We ran r²SCAN on 197Au Mössbauer spectroscopy of Au1 Ru2 Ti3 in P4/mmm, No. 123 and found that its Au quadrupole splitting is -0.27 mm/s, its Au-site V_zz is -2.56 ×10²¹ V/m² and its electric field gradient asymmetry η at the gold nucleus is 0.00.
We ran r²SCAN on 197Au Mössbauer spectroscopy of Au1 Yb1 in Pnma, No. 62 and found that its Au quadrupole splitting is 1.51 mm/s, its Au-site V_zz is 13.8 ×10²¹ V/m² and its electric field gradient asymmetry η at the gold nucleus is 0.41.
When 197Au Mössbauer spectroscopy of Au1 O1 Sb1 Sc4 in Cmcm, No. 63 is calculated with r²SCAN, the Au quadrupole splitting is 0.89 mm/s, the Au-site V_zz is 8.40 ×10²¹ V/m² and the electric field gradient asymmetry η at the gold nucleus is 0.13.
We ran r²SCAN on 193Ir Mössbauer spectroscopy of Ir1 Y4 Zn3 in P4/mmm, No. 123 and found that its Ir quadrupole splitting is -0.26 mm/s, its Ir-site V_zz is -1.71 ×10²¹ V/m² and its electric field gradient asymmetry η at the iridium nucleus is 0.00.
We ran r²SCAN on 197Au Mössbauer spectroscopy of Ag2 Au1 Bi1 in Cmcm, No. 63 and found that its Au quadrupole splitting is -0.96 mm/s, its Au-site V_zz is -8.77 ×10²¹ V/m² and its electric field gradient asymmetry η at the gold nucleus is 0.47.
When 197Au Mössbauer spectroscopy of Au1 Ge2 La1 Ni1 in I-4m2, No. 119 is calculated with r²SCAN, the Au quadrupole splitting is -0.13 mm/s, the Au-site V_zz is -1.20 ×10²¹ V/m² and the electric field gradient asymmetry η at the gold nucleus is 0.00.
We ran r²SCAN on 193Ir Mössbauer spectroscopy of Ir2 La1 O6 in P-31m, No. 162 and found that its Ir quadrupole splitting is 0.82 mm/s, its Ir-site V_zz is 5.35 ×10²¹ V/m² and its electric field gradient asymmetry η at the iridium nucleus is 0.00.
We ran r²SCAN on the 197Au Mössbauer spectrum of Sc2AuZn in P4/mmm and found that its Au quadrupole splitting is -1.26 mm/s, its Au-site V_zz is -11.9 ×10²¹ V/m² and its electric field gradient asymmetry η at the gold nucleus is 0.00.